Computed values

crystal & space group & system & experiment & method & remark & result \\
\hline
SnSi$_7$ & P2$_1$/m & neutral Si-site vacancy (site 6 of 7), 32-atom cell, Si-rich & - & PET-MAD-S 1.6 (machine-learned potential) & - & defect formation energy 3.2 eV \\
VSnS$_2$Se$_2$ & P2/m & 2D form, 1 layer & - & LDA & doubtful & workfunction 5.8 eV \\
Cs$_3$Rb$_2$I$_5$ & C2/m & (100) surface, 22.9 Å film & - & HISS & - & calculated minimum direct band gap 4.163 eV \\
Re2SSeTe2 & P-1, no. 2 & two-dimensional crystal, number of layers: 3 & - & r2SCAN & - & hole effective mass m$_h$* harmonically averaged over directions 1.591 mₑ \\
Ca4Mg2Pd5AuAs8 & Amm2 & close pair & - & TM & - & average DOS within approximately ±0.4 eV of the Fermi level 0.350 states/eV per atom \\
Ag$_3$VS$_3$Se & R3m & Cd-for-Ag substitution, 1 in 12 & - & RS-DDH & - & calculated widest band gap in the vicinity of the Fermi level 1.777 eV; calculated energy of the lowest unoccupied state relative to the highest occupied state 1.777 eV; total spin moment m$_s$ of the cell 1 μB; maximum atom-resolved spin moment 0.996 μB \\
Y$_3$Ir$_2$Ga$_9$ & C2/m & neutral interstitial O, 28-atom cell, from the pure elements & - & r²SCAN+D3(BJ) & doubtful: it includes the strain energy of another functional's geometry & defect formation energy -2.5 eV \\
Sc$_4$TiSb$_5$ & I4/mmm & - & - & PET-OMat-S (machine-learned potential) & - & formation energy from the elements -0.8 eV per atom \\
Ce$_2$Ru$_2$Al & - & (010) surface slab, about 10 Å thick & - & PBEsol & - & calculated bandgap energy 0.0 eV \\
Ge4SiC & I-4m2 & Ga substituting for Ge (next to 2 C and 2 Ge), 1 in 20 & - & OFR2 & doubtful: it includes the strain energy of another functional's geometry & ΔE$_{sub}$ -0.2 eV \\
YCuPbS$_3$ & Pnma & Bi-for-Pb substitution, 1 in 8 & - & SOGGA & - & total spin moment m$_s$ of the cell 0.979 μB; maximum atom-resolved spin moment 0.243 μB \\
CaAu8Al4 & C2/m & In substituting for Al, 1 in 8 & - & r2SCAN & - & ΔE$_{sub}$ 0.8 eV \\
HfPt9Zn2 & P4/mmm & Ni substituting for Pt (site 3 of 4), 1 in 18 & - & r²SCAN+rVV10 & - & average DOS within approximately ±0.4 eV of the Fermi level 0.678 states/eV per atom \\
W2MoCrN4 & P-6m2 & - & - & WC & - & average DOS within approximately ±0.2 eV of the Fermi level 0.501 states/eV per atom \\
CoAgAl & I4mm & (110) surface, 8.2 Å film & - & r2SCAN & - & surface formation energy 1.7 J m⁻² \\
MnAl & Pm$\bar{3}$m & - & MnAl (τ, P4/mmm): ordered moment = 1.94 μB (for Mn) & HSEsol & - & average DOS within approximately ±0.4 eV of the Fermi level 0.327 states/eV per atom; spin polarization near the Fermi level -47.25 %; maximum atom-resolved spin moment 3.704 μB \\